First-principles data

A Ga atom (bonded to 4 O at 1.81 to 1.92 Å) in non-crystalline InGaZnO₄ (defect-free, quenched sample 5) was studied in HSE06 on r²SCAN geometries (remark: such values missed their lab check; a learned potential made the glass), where its ⁷¹Ga NMR quadrupolar coupling parameter C_Q equals 21.6 MHz.